Within PET-OMAD, harmonic, on a structure that the potential relaxed and DFT didn't, zinc-blende BP in F-43m is found to have a νTO(Γ) of 793 cm⁻¹. Measurements on it find a zone-centre TO phonon of 800 cm⁻¹ (zincblende, Raman).

Within r2SCAN0, rock-salt cadmium(II) oxide is found to have a νTO(Γ) of 272 cm⁻¹. Experimentally, it has a zone-centre TO phonon of 270 cm⁻¹ (cubic).

Within HSE06+D3, tetragonal erbium orthophosphate (remark: the highest polar mode's) is found to have a νTO(Γ) of 1096 cm⁻¹.

rock-salt NaCl in Fm-3m, No. 225 was studied in RPBE, where its νTO(Γ) equals 130 cm⁻¹. Experiment gives it a zone-centre TO phonon of 164 cm⁻¹ (300 K, reststrahlen frequency).

Within PBEsol, zircon-type ScPO4 in I41/amd (remark: the highest polar mode's) is found to have a νTO(Γ) of 1051 cm⁻¹.

Within revPBE+D3, orthorhombic caesium sulfate (remark: the highest polar mode's) is found to have a νTO(Γ) of 1074 cm⁻¹.

Within vdW-DF2, rock-salt magnesia is found to have a νTO(Γ) of 350 cm⁻¹. In experiments on it, the zone-centre TO phonon is 400 cm⁻¹ (NaCl type, infrared reflectivity oscillator fit).

Within revPBE+D3, type-a potassium copper trifluoride (remark: the highest polar mode's) is found to have a νTO(Γ) of 453 cm⁻¹.